Formula & Symmetry & Theory & Result \\
\hline
BeSiO$_3$ & Aem2, no. 39 & DFT (PBEsol) & formation enthalpy -2.82 eV atom⁻¹ \\
NiGdAs & P$\bar{6}$m2, no. 187 & r2SCAN meta-GGA & formation enthalpy -1.13 eV atom⁻¹ \\
Pt$_7$Cs$_2$ & P6/m, no. 175 & r2SCAN meta-GGA & density 10.10 g/cm³; atomization energy per atom 4.64 eV atom⁻¹; total density of states (TDOS) at E$_F$ 0.813 per eV per atom \\
Ir$_3$OsNi$_4$ (112) & P$\bar{4}$m2, no. 115 & RPBE & ΔE_N (RPBE) -0.43 eV; ΔE_O (RPBE) 0.06 eV; RPBE adsorption energy of N relative to that of O -0.49 eV \\
Pt/Pd/Re(0001) at 150 °C & - & RPBE adsorption energies and vibrations in a desorption rate by detailed balance & adsorbate desorption temperature 379 K \\
Si: silicon with 2 B and 1 N added, and 2 Si removed, in charge state −1, structure d2b167 & - & our DFT code (PBEsol) & relative energy (starting structure = 0) -0.45 eV \\
Pt$_4$PdMg$_3$ (201) & Pbam, no. 55 & r2SCAN meta-GGA & surface energy γ 1.46 J/m^2 \\
Cu$_2$Y & P6/mmm, no. 191 & DFT (PBE) & total magnetic moment per atom 0.00 μB per atom \\
GaAs grown in a hydrogen ambient (10^−4 bar, 800 °C, anion share 0.4) with Mg at a doping level of 10^18.1 cm⁻³ and given a post-growth anneal at 600 °C & - & our DFT code (r2SCAN) & log10 hole carrier concentration (cm-3) 18.07; supersaturation Δμ -0.508 eV \\
GaP with 24% GaAs, doped with 10^17.25 cm⁻³ Be, grown at 800 °C with anion share 0.22 and 10^−1 bar of hydrogen, annealed at 550 °C & - & VASP (PBEsol with hybrid band edges) & log10 hole carrier concentration (cm-3) 17.22; acceptor depth 0.0347 eV; supersaturation Δμ -0.834 eV \\
ZnSnCl6 & P312 & r2SCAN+rVV10 & energy relative to competing phases 59 meV atom⁻¹ \\
CuV2O6 & P-1 & r2SCAN+U & formation enthalpy -2.00 eV atom⁻¹ \\